Calculated properties

We ran r²SCAN+rVV10 on LiYMo6S8 (P-1) and found that its shear modulus μ is 53 GPa and its Young's modulus is 134 GPa.
We ran r²SCAN+rVV10 on LiLa2AgTe4 (P-4) and found that its shear modulus μ is 15 GPa and its Young's modulus is 41 GPa.
When InSi18As6 (P-31m) is calculated with r²SCAN, the shear modulus μ is 23 GPa and the Young's modulus is 56 GPa.
When RbIr4GaAl2Ge (P4/nmm) is calculated with r²SCAN+rVV10, the shear modulus μ is 36 GPa and the Young's modulus is 87 GPa.
When Ca5Pt3 (I4/mcm) is calculated with r²SCAN, the shear modulus μ is 20 GPa and the Young's modulus is 54 GPa.
When LiCu2Mg2Be2Al3S10 (P21) is calculated with r²SCAN, the shear modulus μ is 33 GPa and the Young's modulus is 86 GPa.
We ran r²SCAN on Pt4Cu2ZnAl (P4/mmm) and found that its shear modulus μ is 71 GPa and its Young's modulus is 192 GPa.
When Hf4PdAu (P4/mmm) is calculated with r²SCAN, the shear modulus μ is 56 GPa and the Young's modulus is 149 GPa.
When LaNiIrAs2 (P4/nmm) is calculated with r²SCAN, the shear modulus μ is 73 GPa and the Young's modulus is 188 GPa.
When Sc5Se6S2 (P21) is calculated with r²SCAN+rVV10, the shear modulus μ is 26 GPa and the Young's modulus is 67 GPa.
When BaNiO3 (R-3m) is calculated with r²SCAN+U, the shear modulus μ is 36 GPa and the Young's modulus is 97 GPa.
We ran r²SCAN on MnGa3Nb11MoO36 (P1) and found that its shear modulus μ is 56 GPa and its Young's modulus is 142 GPa.
When RhAlGe (F-43m) is calculated with r²SCAN, the shear modulus μ is 28 GPa and the Young's modulus is 78 GPa.
We ran r²SCAN on La2Ru2Ga3 (P-1) and found that its shear modulus μ is 31 GPa and its Young's modulus is 83 GPa.
We ran r²SCAN on KSr2YPtZn3 (P3m1) and found that its shear modulus μ is 7 GPa and its Young's modulus is 19 GPa.
We ran r²SCAN on NbMoFeCoSi2 (Pmn21) and found that its shear modulus μ is 111 GPa and its Young's modulus is 282 GPa.
We ran LDA on HfNb2C2 (R-3m) and found that its shear modulus μ is 118 GPa and its Young's modulus is 305 GPa.
We ran r²SCAN+rVV10 on K2MgP2S6 (P21/c) and found that its shear modulus μ is 6 GPa and its Young's modulus is 17 GPa.
We ran r²SCAN on TiRh2Ga2 (P-3m1) and found that its shear modulus μ is 45 GPa and its Young's modulus is 123 GPa.
We ran r²SCAN on ordered Ni3Cd0.5Zn0.5B2 (Cm) and found that its shear modulus μ is 81 GPa and its Young's modulus is 214 GPa.
When NaCaAlH2F4 (P321) is calculated with r²SCAN+rVV10, the shear modulus μ is 24 GPa and the Young's modulus is 63 GPa.
We ran r²SCAN+rVV10 on Na10YSb9Te20 (C2/c) and found that its shear modulus μ is 21 GPa and its Young's modulus is 52 GPa.
When Hf3ZrO (Cm) is calculated with r²SCAN, the shear modulus μ is 64 GPa and the Young's modulus is 166 GPa.
We ran r²SCAN on Ba13Nb14O42 (P-1) and found that its shear modulus μ is 102 GPa and its Young's modulus is 260 GPa.